| formula | space group | system | method | remark | result |
|---|---|---|---|---|---|
| Mg3LuTe4 | Cmmm, no. 65 | - | WC | - | density of states within about 0.2 eV of the Fermi level 0.354 states/eV per atom |
| BaCo2Sn2 | I4/mmm, no. 139 | at the lattice parameters of BaCo2Ge2 | r²SCAN | - | density of states within about 0.2 eV of the Fermi level 0.423 states/eV per atom |
| B2 RuGa | Pm-3m | +1.5% biaxial strain in the (001) plane, other dimensions held | HSE06 | - | density of states within about 0.2 eV of the Fermi level 0.518 states/eV per atom; mean Fermi velocity 8.976 10⁵ m/s; energy relative to the unstrained cell 6.511 meV/atom; mean in-plane stress, positive in tension 6.852 GPa |
| Y4PdAu2Zn | R-3m | -1% uniaxial strain along [11-20] | r²SCAN | - | density of states within about 0.2 eV of the Fermi level 0.532 states/eV per atom; energy relative to the unstrained cell 0.622 meV/atom; uniaxial stress, positive in tension -0.867 GPa |
| TiAu4 | I4/m, no. 87 | +3% [110] uniaxial strain, lateral dimensions fixed | r²SCAN | - | density of states within about 0.2 eV of the Fermi level 0.643 states/eV per atom; energy relative to the unstrained cell 9.001 meV/atom; uniaxial stress, positive in tension 5.375 GPa |
| SrPdCuAsSb | P4/nmm, no. 129 | - | LDA | doubtful | density of states within about 0.2 eV of the Fermi level 0.396 states/eV per atom |
| Sc3SnO | Pm-3m | - | SCAN | - | density of states within about 0.2 eV of the Fermi level 0.955 states/eV per atom |
| CaInSn4 | Immm | on the lattice of SrInSn4 | LDA | - | density of states within about 0.2 eV of the Fermi level 0.455 states/eV per atom |
| Cu3Te2 | Cmcm, no. 63 | at the lattice parameters of Pd3Te2 | PBEsol | - | density of states within about 0.2 eV of the Fermi level 0.533 states/eV per atom |
| MnCo3Pd | Imm2, no. 44 | - | HSE06 | - | density of states within about 0.2 eV of the Fermi level 0.285 states/eV per atom; spin polarisation near the Fermi level -30.05 %; largest spin moment on one atom 3.737 μB |
| Pt7Sn | Fm-3m, no. 225 | - | LDA | - | density of states within about 0.2 eV of the Fermi level 1.135 states/eV per atom; shear modulus (Hill average) 60.11 GPa; Young's modulus (Hill average) 168.0 GPa; elastic constant C11 331.4 GPa; elastic constant C12 245.1 GPa; elastic constant C44 75.04 GPa |
| MoW2Se3Te3 | P3m1 | - | optB88-vdW | - | density of states within about 0.2 eV of the Fermi level 0.382 states/eV per atom |
| Cu2In3Sb2 | C2/m, no. 12 | - | HSE06 | - | density of states within about 0.2 eV of the Fermi level 0.339 states/eV per atom |
| W2VS5Te | P3m1, no. 156 | at the lattice parameters of W2ZrS5Te | LDA | - | density of states within about 0.2 eV of the Fermi level 0.325 states/eV per atom; spin polarisation near the Fermi level -35.23 %; largest spin moment on one atom 0.436 μB |
| Ti2W7 | P-3m1 | on the lattice of Hf2W7 | PBEsol | - | density of states within about 0.2 eV of the Fermi level 0.801 states/eV per atom |
| aluminum monotelluride | Fm-3m, no. 225 | at the lattice parameters of InTe | N12-SX | - | density of states within about 0.2 eV of the Fermi level 0.462 states/eV per atom; mean Fermi velocity 9.818 10⁵ m/s |
| Ti2Co3Ni2Al3 | P4mm, no. 99 | at the lattice parameters of Ti2Ru3Ni2Al3 | PBEsol | - | density of states within about 0.2 eV of the Fermi level 0.756 states/eV per atom; spin polarisation near the Fermi level 18.02 %; largest spin moment on one atom 1.043 μB |
| Mo2VSi2 | P4/mbm | +1.2% biaxial strain in the (001) plane | LDA | - | density of states within about 0.2 eV of the Fermi level 0.861 states/eV per atom |
| AgPtCu2 | P2/c, no. 13 | ε_biax = -1% in the (001) plane | r²SCAN | - | density of states within about 0.2 eV of the Fermi level 0.345 states/eV per atom; energy relative to the unstrained cell 2.615 meV/atom; mean in-plane stress, positive in tension -2.968 GPa |
| Li2CaAsP | I4mm, no. 107 | - | r²SCAN | - | density of states within about 0.2 eV of the Fermi level 0.074 states/eV per atom |
| MgLa3O | Pm-3m, no. 221 | +2% axial strain in the [001] direction | OFR2 | - | density of states within about 0.2 eV of the Fermi level 0.796 states/eV per atom |
| PdNi2AuIn2 | Cmmm, no. 65 | - | WC | - | density of states within about 0.2 eV of the Fermi level 0.634 states/eV per atom |
| TaSnS2Se2 | P-3m1 | - | rVV10 | - | density of states within about 0.2 eV of the Fermi level 0.407 states/eV per atom |
| PtAg7 | Fm-3m, no. 225 | - | vdW-DF-cx | - | density of states within about 0.2 eV of the Fermi level 0.231 states/eV per atom |
| HfSb | P213, no. 198 | - | HSE06 | - | density of states within about 0.2 eV of the Fermi level 0.304 states/eV per atom; shear modulus (Hill average) 65.44 GPa; Young's modulus (Hill average) 166.2 GPa; elastic constant C11 237.9 GPa; elastic constant C12 61.32 GPa; elastic constant C44 53.48 GPa |
| Pt3Mn4 | R3, no. 146 | at a pressure of 10 GPa | r²SCAN | not the ground state | density of states within about 0.2 eV of the Fermi level 0.604 states/eV per atom; spin polarisation near the Fermi level -33.99 %; largest spin moment on one atom 3.965 μB |
| hcp Rh | P63/mmc | - | SCAN+rVV10 | - | density of states within about 0.2 eV of the Fermi level 1.544 states/eV per atom |
| TiIr | P4/mmm | - | WC | - | density of states within about 0.2 eV of the Fermi level 0.989 states/eV per atom; mean Fermi velocity 4.303 10⁵ m/s |
| W3Pt | Pm-3n, no. 223 | - | HSE06 | - | density of states within about 0.2 eV of the Fermi level 0.671 states/eV per atom |
| AgCuBi | I4/mmm | +1.2% uniaxial strain along [100] | TPSS | - | density of states within about 0.2 eV of the Fermi level 0.446 states/eV per atom |
| NiCu6Zn | P4/mmm, no. 123 | ε_biax = -1.5% in the (001) plane | optPBE-vdW | - | density of states within about 0.2 eV of the Fermi level 0.378 states/eV per atom; energy relative to the unstrained cell 2.522 meV/atom; mean in-plane stress, positive in tension -2.248 GPa |
| dizirconium silicide | I4/mcm, no. 140 | - | rVV10 | - | density of states within about 0.2 eV of the Fermi level 0.528 states/eV per atom |